Simulation summary

Q: What does rVV10 give for C6H2B2Cl2Se4 (P-1) (at 2 GPa)?
A: The electron effective mass is 1.05 electron masses.

Q: What does MACE-MPA-0 (machine-learned potential) give for cubic CsCrO2 (Fd-3m)?
A: The volume is 20.8 Å³ per atom.

Q: What does DFT-PBEsol give for orthorhombic ordered Mg0.5Zn0.5S0.25Se0.5Te0.25 (Amm2)?
A: The volume is 24.8 Å³ per atom.

Q: What does HSE06+D3 give for hexagonal arsenic pentoxide (As2O5) (P63/mmc)?
A: The electron effective mass is 0.63 electron masses.